Computed values

We ran PBE0-D3(BJ) on r2SCAN+rVV10 geometries on the reaction Si-N + HF → Si-F + H-N of one molecule with one Si-N bond in a-SiOCN (11 at.% H, Si40O40N18C10H14 supercell) (one representative 1.72 Å bond, attacked Si coordinated by 2 O and 2 N, leaving N by 3 Si at 122° and 127° to that bond) (remark: the glass is a bond-switching model) and found that its calculated zone-centre energy gap of the cell prior to the molecule's arrival is 6.04 eV and its calculated supercell band gap at Γ with the unreacted molecule nearby is 6.04 eV.
When parkerite (Bi2Ni3S2) (r2SCAN-relaxed structure, c < b < a) is calculated with r2SCAN+SOC + Boltzmann transport with a constant mean free path (remark: the same calculation in r2SCAN missed its lab check), the apparent carrier conc. n_Hall at 295 K (from magnitude of avg. R_H) is 5.89 ×10²² cm⁻³ and the Hall-effect mobility at 295 K per nm of carrier mean free path is 0.443 cm²/(V s).